| compound | symmetry | theory | result |
|---|---|---|---|
| K3Ag2CdBr9 | P-3m1 | r2SCAN+rVV10 | nearest-neighbour bond length d(Ag–Br) 2.65 Å; nearest-neighbour bond length d(Cd–Br) 2.70 Å; nearest-neighbour bond length d(K–Br) 3.77 Å |
| BaPdZnAl | R3m | r2SCAN | nearest-neighbour bond length d(Pd–Al) 2.55 Å; nearest-neighbour bond length d(Pd–Zn) 2.59 Å; nearest-neighbour bond length d(Ba–Zn) 3.39 Å |
| monoclinic Mg2ZrTiN4 | P2/m | r2SCAN | nearest-neighbour bond length d(Ti–N) 2.11 Å; nearest-neighbour bond length d(Zr–N) 2.19 Å; nearest-neighbour bond length d(Mg–N) 2.21 Å |
| Y3Ni2Ga7 | Cmmm | r2SCAN | nearest-neighbour bond length d(Ni–Ga) 2.35 Å; nearest-neighbour bond length d(Y–Ga) 2.93 Å |
| tetragonal Fe4Pd15Zn | P4/mmm | r2SCAN | nearest-neighbour bond length d(Fe–Pd) 2.68 Å; smallest palladium–palladium separation d_min 2.72 Å; nearest-neighbour bond length d(Pd–Zn) 2.73 Å |
| hexagonal MgTi2C | P6_3/mmc | r2SCAN | nearest-neighbour bond length d(Ti–C) 2.11 Å; smallest magnesium–magnesium separation d_min 3.09 Å |
| YAcBi2O6 | R3 | r2SCAN | nearest-neighbour bond length d(Bi–O) 2.19 Å; nearest-neighbour bond length d(Y–O) 2.26 Å; nearest-neighbour bond length d(Ac–O) 2.44 Å |
| monoclinic Fe3OF5 | Pm | r2SCAN+U | nearest-neighbour bond length d(Fe–O) 1.90 Å; nearest-neighbour bond length d(Fe–F) 1.96 Å |
| trigonal Ac2SnCl2 | P-3m1 | r2SCAN+rVV10 | nearest-neighbour bond length d(Ac–Cl) 3.12 Å; nearest-neighbour bond length d(Ac–Sn) 3.35 Å |
| tetragonal Sr2Rh4GaAs3 | P-4m2 | r2SCAN | nearest-neighbour bond length d(Rh–As) 2.46 Å; nearest-neighbour bond length d(Rh–Ga) 2.50 Å; nearest-neighbour bond length d(Sr–Rh) 3.25 Å |
| rhombohedral YSc2 | R-3m | r2SCAN | smallest scandium–scandium separation d_min 3.28 Å; smallest yttrium–yttrium separation d_min 3.41 Å |
| triclinic C15H18N4 | P-1 | r2SCAN+rVV10 | nearest-neighbour bond length d(C–H) 1.08 Å; smallest nitrogen–nitrogen separation d_min 1.30 Å; nearest-neighbour bond length d(C–N) 1.33 Å; smallest carbon–carbon separation d_min 1.36 Å |
| monoclinic CaCrF5 | P2_1/c | r2SCAN+U | nearest-neighbour bond length d(Cr–F) 1.86 Å; nearest-neighbour bond length d(Ca–F) 2.21 Å |
| rhombohedral TlAsTe2 | R3m | r2SCAN+rVV10 | nearest-neighbour bond length d(As–Te) 2.89 Å; nearest-neighbour bond length d(Tl–Te) 3.33 Å |
| monoclinic Ag3US4 | P2/c | r2SCAN | nearest-neighbour bond length d(U–S) 2.58 Å; nearest-neighbour bond length d(Ag–S) 2.64 Å |
| rhombohedral Ce2SBr2 | R-3m | r2SCAN+rVV10 | nearest-neighbour bond length d(Ce–S) 2.85 Å; nearest-neighbour bond length d(Ce–Br) 3.03 Å |
| monoclinic FeOF | P2_1/c | r2SCAN+U | nearest-neighbour bond length d(Fe–O) 1.85 Å; nearest-neighbour bond length d(Fe–F) 2.05 Å |
| Ti5Sb | P-62m | r2SCAN | smallest titanium–titanium separation d_min 2.80 Å; nearest-neighbour bond length d(Ti–Sb) 2.88 Å |
| 3R-CuCrO2 | - | r2SCAN+U | nearest-neighbour bond length d(Cu–O) 1.84 Å; nearest-neighbour bond length d(Cr–O) 1.99 Å |
| orthorhombic TlFeI3 | Pnma | r2SCAN+U+rVV10 | nearest-neighbour bond length d(Fe–I) 2.75 Å; nearest-neighbour bond length d(Tl–I) 3.52 Å |
| monoclinic MgPd8Cu2 | C2/m | r2SCAN | nearest-neighbour bond length d(Pd–Cu) 2.64 Å; smallest palladium–palladium separation d_min 2.68 Å; nearest-neighbour bond length d(Mg–Pd) 2.72 Å |
| trigonal SrVSbO6 | P-31c | r2SCAN | nearest-neighbour bond length d(V–O) 1.88 Å; nearest-neighbour bond length d(Sb–O) 1.98 Å; nearest-neighbour bond length d(Sr–O) 2.55 Å |
| hexagonal Hf2AsN | P6_3/mmc | r2SCAN | nearest-neighbour bond length d(Hf–N) 2.30 Å; nearest-neighbour bond length d(Hf–As) 2.70 Å |
| triclinic Ag2BiS3 | P-1 | r2SCAN | nearest-neighbour bond length d(Ag–S) 2.49 Å; nearest-neighbour bond length d(Bi–S) 2.67 Å |